compound	symmetry	case	theory	remark	result	observed
orthorhombic BaCaZr$_2$O$_6$ (barium calcium zirconium oxide)	#44	(100) facet, film thickness 5.8 Å	PBEsol	-	electron affinity (EA) 1.51 eV	-
orthorhombic intermetallic TiMo (100) surface	#65	film thickness 11.1 Å	PBE+rVV10L	doubtful: it includes the strain energy of another functional's geometry	γ$_{surf}$ 2.75 J/m^2	-
rhombohedral N$_8$PbSi$_5$	#166	-	PBEsol	-	theoretical maximum bandgap in the neighbourhood of the Fermi energy 0.961 eV; theoretical gap between the highest occupied and lowest unoccupied levels 0.961 eV	-
trigonal MoSe$_2$TaTe$_2$	#156	Bi-on-Mo substitution, site fraction 1/4	rev-vdW-DF2	-	substitution energy 3.28 eV	-
trigonal HfWC (hafnium tungsten carbide)	#156	F-on-C substitution, site fraction 1/9	r2SCAN	-	D(E) averaged from about 0.4 eV below to about 0.4 eV above E$_F$ 0.410 states/eV per atom	-
trigonal ordered Mg$_{0.5}$Zn$_{0.5}$O (11$\bar{2}$0) surface	#156	film thickness 9.8 Å	HSE06@PBE	-	electron affinity (EA) 3.30 eV	-
zinc-blende SZn	#216	neutral Zn vacancy, 32-atom cell, Zn-rich growth conditions	PET-OMat-S (machine-learned potential)	-	formation enthalpy 4.20 eV	-
orthorhombic CoNiB (cobalt nickel boride)	#46	(010) facet, film thickness 4.9 Å	SevenNet-l3i5 (machine-learned potential)	-	γ$_{surf}$ 3.08 J/m^2	-
orthorhombic intermetallic TiMoCu$_2$ (100) surface	#31	film thickness 4.4 Å	EAM (force field)	-	γ$_{surf}$ 1.43 J/m^2	-
orthorhombic ThSb$_2$ (thorium antimonide)	#67	Pb-on-Sb substitution (5-fold site), +1.5% (110) epitaxial strain, dopant fraction 1/16	AM05	-	D(E) averaged from about 0.4 eV below to about 0.4 eV above E$_F$ 0.510 states/eV per atom	-
tetragonal intermetallic CoNiAl$_2$	#123	-	PBE	-	E$_f$ -0.63 eV per atom	-
NbS$_2$ (niobium sulfide)	-	neutral S vacancy in a sheet, 36 atoms/cell	PBEsol	-	E$_{vac}$ − E$_F$ 5.85 eV	-
orthorhombic intermetallic CuSn$_4$	#68	-	r2SCAN	-	D(E) averaged from about 0.4 eV below to about 0.4 eV above E$_F$ 0.408 states/eV per atom	-
NiTi2	-	(111) film, about 10 Å thick	PBE	-	E$_{vac}$ − E$_F$ 2.96 eV	-
monoclinic Y$_2$ScInN$_4$ (yttrium scandium indium nitride)	#12	(010) facet, film thickness 5.0 Å	PBEsol	-	theoretical energy gap 0.15 eV	-
Zr2NbC2N	P-3m1	(10-10) surface, 5.6 Å film	AM05	-	D(E) averaged from about 0.2 eV below to about 0.2 eV above E$_F$ 0.576 states/eV per atom	-
triclinic InGa$_3$Al$_2$P$_6$ (indium gallium aluminum phosphide)	#1	-	PET-OMAD-S (machine-learned potential)	-	bulk modulus 77 GPa	-
monoclinic HfPt$_2$S$_3$Se$_2$Te	#8	-	r2SCAN+D3(BJ)	-	mean separation ⟨d⟩ between selenium and its 3 closest neighbors 2.543 Å; mean separation ⟨d⟩ between sulfur and its 3 closest neighbors 2.443 Å	-
Zr3NbN4	Pm-3m	-	SevenNet-0 (machine-learned potential)	-	E$_f$ -1.52 eV per atom	-
hexagonal intermetallic LaMg$_2$Al$_3$	#191	Au-on-Mg substitution, site fraction 1/12	r2SCAN	-	D(E) averaged from about 0.4 eV below to about 0.4 eV above E$_F$ 0.443 states/eV per atom	-
orthorhombic As$_2$GaIn$_2$Sb (010) surface	#44	film thickness 6.4 Å	r2SCAN	-	average nearest-neighbor distance 2.569 Å; slab thickness d between the centres of the outermost atoms 4.595 Å; shortest nearest-neighbor distance 2.496 Å	-
TiNb2TaC4	P2/m	Hf substituting for Ta, 1 in 4	PET-OMat-S (machine-learned potential)	-	substitution energy -0.63 eV	-
tetragonal C$_4$N$_2$Ta$_3$Ti$_3$	#99	neutral N vacancy (next to 2 Ta and 4 Ti), 48 atoms/cell	PBE	-	average outward relaxation of the first-neighbor shell around the defect 0.083 Å; largest displacement magnitude among host-lattice atoms 0.104 Å	-
FeCoPt	P3m1	-	PBEsol	-	volume per atom 12.6 Å^3/atom	-
InAlO3	C2/m	-	PBEsol	-	electron effective mass 0.25 m₀	-
fcc Au (111) surface	-	film thickness 7.1 Å	PW91	doubtful: it includes the strain energy of another functional's geometry	γ$_{surf}$ 0.63 J/m^2	Au (Fm-3m): mean surface energy 1.41 J/m² (near melting point)
trigonal MoSSe$_3$W	#156	In-on-Mo substitution, site fraction 1/4	PBE+D3(BJ)	-	a-axis lattice constant 3.315 Å; c lattice constant 12.48 Å; mean dopant-site bond length (CN = 6) 2.626 Å; relative change in volume per atom 3.384 %	-
orthorhombic HfZr$_2$N$_3$ (hafnium zirconium nitride)	#71	-	SevenNet-l3i5 (machine-learned potential)	-	lowest zone-center optical phonon frequency (negative if imaginary) 121.0 cm^-1	-
MnFeNi	I4mm	(110) surface, 3.5 Å film	PBE	not the ground state	theoretical energy gap 0.00 eV	-
rhombohedral BrPZn$_2$	#160	two-dimensional crystal, 4 layers thick	LDA	doubtful	E$_{vac}$ − E$_F$ 4.26 eV	-
tetragonal Ta$_2$Si (tantalum silicide)	#140	(101) facet, film thickness 9.8 Å	SevenNet-0 (machine-learned potential)	-	γ$_{surf}$ 2.43 J/m^2	-
orthorhombic TiGe$_2$ (titanium germanide)	#71	(010) facet, film thickness 3.5 Å	r2SCAN	doubtful	D(E) averaged from about 0.2 eV below to about 0.2 eV above E$_F$ 0.151 states/eV per atom	-